Simulation summary

Cs3LaCl6 [C2/c] was studied in r2SCAN+rVV10, where its theoretical least direct gap equals 5.17 eV.

SrMg2PtGe [I4mm, #107] was studied in r2SCAN, where its formation energy equals -0.70 eV/atom.

BaAg4Ge2 [Cmmm] was studied in r2SCAN, where its elastic constant (C44) equals 39.3 GPa, its elastic constant (C55) equals 20.6 GPa and its elastic constant (C66) equals 32.9 GPa.

C10H12Cl2CuN4O2 [P-1] was studied in r2SCAN+rVV10, where its gap slope with pressure equals -19.5 meV/GPa, its theoretical gap slope with log volume equals 0.29 eV, its theoretical least direct gap slope with log volume equals 0.29 eV and its hydrostatic bulk modulus equals 14.9 GPa.